Crystal & Space group & Functional & Result \\
\hline
In1 Nd1 Ni2 & Pmma & r2SCAN & states at the Fermi level 0.55 per eV per atom \\
Sr$_{2}$AgAu$_{3}$Sn$_{4}$ & P$\bar{4}$m2, #115 & r2SCAN & interband ε2 (0.5 eV) 65; interband ε2 (0.75 eV) 31; interband ε2 (1 eV) 20; interband ε2 (1.25 eV) 25; interband ε2 (1.5 eV) 13; interband ε2 (2 eV) 9.7 \\